Computed values

At the r2SCAN+U level, NiO₆TeTi (P4₂nm, No. 102) shows a compression modulus of 198 GPa.
At the r²SCAN level, AsPd₅Zn₂ (Pbam, No. 55) shows a compression modulus of 153 GPa.
At the r2SCAN+rVV10 level, AgAlSe₄Si (I4̄, No. 82) shows a compression modulus of 39 GPa.
At the GGA-PBEsol level, OSiY (P4/nmm, No. 129) shows a compression modulus of 98 GPa.
At the r2SCAN+rVV10 level, Li2Sn2S3 (C2/c) shows a compression modulus of 26 GPa.
At the r2SCAN+rVV10 level, SnYZr₂ (Cmcm, No. 63) shows a compression modulus of 81 GPa.
According to r²SCAN, Al₆NbTi (P4/mmm, No. 123) has a compression modulus of 126 GPa.
According to r²SCAN, Sm2(SeO3)3 (P-1) has a compression modulus of 42 GPa.
At the r²SCAN level, Cu₃O₆Sc (C2/m, No. 12) shows a compression modulus of 89 GPa.
At the r²SCAN level, Hf₇O₃₂RhZr₈ (P1, No. 1) shows a compression modulus of 195 GPa.
According to r²SCAN, InO₄W (P1̄, No. 2) has a compression modulus of 30 GPa.
According to r2SCAN+rVV10, BeCu₂SiTe₄ (I4̄, No. 82) has a compression modulus of 62 GPa.
At the GGA-PBEsol level, Al₄Nb₂Sc (I4/mmm, No. 139) shows a compression modulus of 122 GPa.
According to r2SCAN+rVV10, BiInS₂ (P2₁/m, No. 11) has a compression modulus of 47 GPa.
At the r2SCAN+rVV10 level, Bi₃Ca₃Pd₂ (Cmcm, No. 63) shows a compression modulus of 58 GPa.
According to r²SCAN, AsKPt (P2₁3, No. 198) has a compression modulus of 60 GPa.
At the r2SCAN+rVV10 level, barium bromoiodide (Pnma, No. 62) shows a compression modulus of 30 GPa.
According to r2SCAN+rVV10, Ca3PdPt8 (R3m) has a compression modulus of 163 GPa.
At the r²SCAN level, N₅YZr₄ (Immm, No. 71) shows a compression modulus of 242 GPa.
According to r²SCAN, CGd₂N₆Si₄ (P2₁/c, No. 14) has a compression modulus of 176 GPa.
At the r²SCAN level, Ba₆Cd₂In (Fmmm, No. 69) shows a compression modulus of 15 GPa.
At the r²SCAN level, Fe₃Rh₃Si₂ (Pmmm, No. 47) shows a compression modulus of 219 GPa.
According to r²SCAN, AlFe₆Ga₂ (P3̄m1, No. 164) has a compression modulus of 158 GPa.
At the r2SCAN+rVV10 level, Zn2BeO3 (Cmc21) shows a compression modulus of 175 GPa.
At the r2SCAN+rVV10 level, O₆SnV₂ (P4₂/mnm, No. 136) shows a compression modulus of 247 GPa.
At the r2SCAN+rVV10 level, IrNb₉Se₂₀ (P1̄, No. 2) shows a compression modulus of 38 GPa.
At the GGA-PBEsol level, Nb14S5 (Pnma) shows a compression modulus of 205 GPa.
According to r²SCAN, ordered Zr₀.₅Ti₀.₅Si (Pmn2₁, No. 31) has a compression modulus of 151 GPa.
According to r²SCAN, Au₂CaPd₃ (P6/mmm, No. 191) has a compression modulus of 121 GPa.
At the r²SCAN level, Ba₂₄NiO₃₆Zr₅ (P3̄, No. 147) shows a compression modulus of 82 GPa.
According to r²SCAN, Co₅Sc₆ (I4/mmm, No. 139) has a compression modulus of 90 GPa.
At the r²SCAN level, P₂RuV (P2₁/m, No. 11) shows a compression modulus of 146 GPa.